Compound & Space group & Case & Theory & Remark & Result \\
\hline
Ag1 Cu1 Y3 Zn1 & I4/mmm, no. 139 & - & AM05 & - & computed bandgap energy 0.00 eV \\
Au2 Sn1 Y2 & P4$_2$/mnm, no. 136 & (101) slab, 10.7 Å film & DFT-PBEsol & - & electronic DOS in a window of about ±0.2 eV centered on the Fermi energy 0.636 states/eV per atom \\
Al2 N1 P1 & Pmc2$_1$, no. 26 & (110) slab, 9.0 Å film & DFT (LDA) & doubtful: it includes the strain energy of another functional's geometry & surface energy σ 1.03 J/m^2 \\
Ga2 O7 V2 & C2/m, no. 12 & (010) slab, 12.8 Å film & HISS & - & computed bandgap energy 3.04 eV \\
wolframite-type NiMoO$_4$ & - & chromium substitutional on nickel, 1 in 4 & DFT (r2SCAN) & not the ground state & total spin moment per cell 8 Bohr magnetons \\
L12 MnNi$_3$ & - & (311) slab, 5.3 Å film & MEAM (force field) & - & surface energy σ 1.93 J/m^2 \\
Cu5 Ni1 Pt4 & C2/m, no. 12 & - & DFT (r2SCAN) & - & net magnetic moment μ 0.14 μB per atom \\
C2 Ge3 & Imm2, no. 44 & neutral hydrogen at an interstitial site, 30-atom cell & MS1 & - & electronic DOS in a window of about ±0.4 eV centered on the Fermi energy 0.077 states/eV per atom \\
Al4 Cu1 Ni1 Pt2 & Pmmm, no. 47 & - & DFT-PBEsol & - & K$_0$ 173 GPa \\
Pt2 Ta1 W5 & P$\bar{4}$m2, no. 115 & - & EAM (force field) & - & volume per atom 16.8 Å³ per atom \\
Ca1 La1 S2 & P4/mmm, no. 123 & (110) slab, 11.5 Å film & DFT (r2SCAN) & - & electronic DOS in a window of about ±0.2 eV centered on the Fermi energy 0.352 states/eV per atom \\
Pt1 Se4 V1 & C2/m, no. 12 & freestanding sheet, 2 layers & BEEF-vdW & - & largest local spin magnetic moment μ$_{spin}$ 1.177 Bohr magnetons \\